First-principles data

Calculations on 3C-SiC (space group F-43m) doped with 1.5×10²¹ cm⁻³ Sb occupying 3.12% of the C sites (periodic array of neutral dopants, at the undoped r2SCAN lattice, site symmetry -43m) with r²SCAN (remark: not checked against measurements) yield a mean Sb nearest-neighbour bond length of 2.307 Å, a Sb off-centering distance of 0.00 Å and a mean nearest-neighbour distance at the substitution site in the pristine host of 1.887 Å.
With r²SCAN, we obtain for the R3m phase of InGaZnO$_4$ with antimony impurities occupying 4% of the gallium lattice sites (4.9×10²⁰ per cm³) (crystal with Ga and Zn in separate layers, periodic array of neutral dopants, at the undoped r2SCAN lattice, site symmetry 3m) (remark: not checked against measurements) a mean Sb nearest-neighbour bond length of 2.112 Å, a d$_{min}$(Sb–NN) of 2.098 Å, a d$_{max}$(Sb–NN) of 2.143 Å, a Sb off-centering distance of 0.04 Å and a mean nearest-neighbour distance at the substitution site in the pristine host of 1.932 Å.
With r²SCAN, we obtain for heavily Sb-doped Si$_3$Ge (P-4m2) with 2.08% substitution on the Si sublattice (7.5×10²⁰ cm⁻³) (ordered alloy, periodic array of neutral dopants, site beside 2 Si and 2 Ge, at the undoped r2SCAN lattice, site symmetry mm2) (remark: not checked against measurements; another form is close in energy, and other methods may prefer it) a mean Sb nearest-neighbour bond length of 2.588 Å, a d$_{min}$(Sb–NN) of 2.567 Å, a d$_{max}$(Sb–NN) of 2.608 Å, a Sb off-centering distance of 0.01 Å and a mean nearest-neighbour distance at the substitution site in the pristine host of 2.379 Å.
With r²SCAN, we obtain for antimony-doped P6₃mc ZnO with 2.08% substitution on the zinc sublattice (8.8×10²⁰ dopant atoms/cm³) (periodic array of neutral dopants, at the undoped r2SCAN lattice, site symmetry 3m) (remark: not checked against measurements; another form is close in energy, and other methods may prefer it) a mean Sb nearest-neighbour bond length of 2.170 Å, a d$_{min}$(Sb–NN) of 2.029 Å, a d$_{max}$(Sb–NN) of 2.594 Å, a Sb off-centering distance of 0.16 Å, a mean nearest-neighbour distance at the substitution site in the pristine host of 1.973 Å and a mean Δa/a$_0$ (free cell) of 0.366 %.